At the PBEsol ΔSCF on r2SCAN geometries level, a Ti atom (bonded to 5 O at 1.75 to 2.18 Å and 1 N at 2.06 Å; bonded to the added O; 1.9 Å into the amorphous Al2O3 from the electrode's outer plane) at interstitial O (1.7 Å into the amorphous Al2O3 from the electrode's outer plane) in a stack of amorphous Al2O3 between TiN(001) electrodes with 5.2 more O per nm² (remark: atoms' shifts narrowly missed their lab check; one small model of the interface; the stack has a lower, rebuilt form; includes a wider rearrangement of the stack; atoms move off their sites; a final state screened by an electron from the metal, up to 1 eV under the poorly screened one) shows a core-level Ti 2p3/2 binding energy (from the Fermi level, calibrated to one measured line) of 456.63 eV, a core-level Ti 2p binding-energy shift (relative to the mean line inside the electrode without the defect) of 1.15 eV, an initial-state part of the Ti 2p shift (relative to the mean line inside the electrode without the defect) of 0.54 eV and a final-state (screening) part of the Ti 2p shift (relative to the mean line inside the electrode without the defect) of 0.61 eV. According to HSE06 ΔSCF on r2SCAN+rVV10 geometries, a Ti atom (in Cl3Ti; bonded to 3 Cl, and to S of the surface) of the adsorbed product of the step S-H* + TiCl4 → S-TiCl3* + HCl on zinc-blende ZnS(110) with 1 H₂S per top Zn (⅓ dissociated into SH and H) (coverage 0.82 per nm²) (remark: its lab check passed, but had no case like this; the surface is metastable, as it has a lower form; its calibration, in a metal, may not carry over; the product may have lower forms; less sure, as electrons probably drifted into a level that the hole pulls down; less sure for a transition metal in a compound) has a core-level Ti 2p3/2 binding energy (from the vacuum level of the adsorbate-free surface, calibrated to one measured line) of 461.79 eV. At the r2SCAN ΔSCF on r2SCAN+rVV10 geometries level, a surface Ti atom (bonded to 5 N, and to C of the adsorbate; level with the adsorbate-free surface's top heavy atom) beside intact adsorbed CF3 on clean (100) surface of TiN (coverage 0.86 per nm²) (remark: its lab check passed, but had no case like this; its calibration, in a metal, may not carry over) shows a core-level Ti 2p3/2 binding energy (from the Fermi level, calibrated to one measured line) of 454.92 eV. At the PBEsol ΔSCF on r2SCAN+rVV10 geometries level, a surface Ti atom (bonded to 8 Si, and to O of the adsorbate; 0.1 Å above the adsorbate-free surface's top heavy atom) beside reacted W(CO)6 (split into C6O5W (on Si and Ti) and O (on Si and Ti)) on clean C54-TiSi₂(001) (coverage 0.64 per nm²) (remark: its lab check passed, but had no case like this; the thin slab distorts; the surface is metastable, as it has a lower form; its calibration, in a metal, may not carry over; other products may be lower) shows a core-level Ti 2p3/2 binding energy (from the Fermi level, calibrated to one measured line) of 453.91 eV.